Within DFT-r2SCAN, orthorhombic ZnTe(001) (No. 59) (8.6 Å slab) is found to have a specific surface energy of 0.83 J/m2. In experiments on ZnTe (F-43m), the surface energy is 0.56 J/m² ((110) face, fracture energy, fracture experiments).
Within DFT-HSE06, the (101) surface of CoSn4 (P4/nbm) (8.3 Å film) (remark: doubtful: it includes the strain energy of another functional's geometry) is found to have a specific surface energy of 0.65 J/m2.
Within SevenNet-0 (machine-learned potential), tetragonal Ni2ScB2C(100) (No. 139) (8.4 Å slab) is found to have a specific surface energy of 1.67 J/m2.
The (110) surface of Ti2NbPd (P4/mmm) (9.0 Å film) was studied in DFT-HSE06 (remark: doubtful: it includes the strain energy of another functional's geometry), where its specific surface energy equals 2.14 J/m2.
Within DFT-PBEsol, hexagonal InAuYb(10-10) (No. 189) (13.5 Å slab) is found to have a specific surface energy of 1.12 J/m2.
rhombohedral Co9Nb2Ta(0001) (No. 166) (12.3 Å slab) was studied in DFT-HSE06 (remark: doubtful: it includes the strain energy of another functional's geometry), where its specific surface energy equals 0.26 J/m2.
Within HISS, trigonal Ni2RuW2Si4(11-20) (No. 156) (5.9 Å slab) (remark: doubtful: it includes the strain energy of another functional's geometry) is found to have a specific surface energy of 2.12 J/m2.
Within SevenNet-l3i5 (machine-learned potential), tetragonal Ni3Co2Fe3(110) (No. 99) (8.6 Å slab) is found to have a specific surface energy of 2.14 J/m2.
Within r2SCAN+D3(BJ)-ATM, rhombohedral In4CdSb4S(11-20) (No. 160) (4.5 Å slab) is found to have a specific surface energy of 0.41 J/m2.
Within HSEsol, the (11-20) surface of YScAsTe (R3m) (4.0 Å film) (remark: doubtful: it includes the strain energy of another functional's geometry) is found to have a specific surface energy of 1.02 J/m2.
hexagonal Pd5Mo(10-10) (No. 189) (8.3 Å slab) was studied in N12 (remark: doubtful: it includes the strain energy of another functional's geometry), where its specific surface energy equals 1.86 J/m2.
orthorhombic W5Ta6Ti(001) (No. 71) (13.6 Å slab) was studied in DFT-PBEsol, where its specific surface energy equals 3.06 J/m2.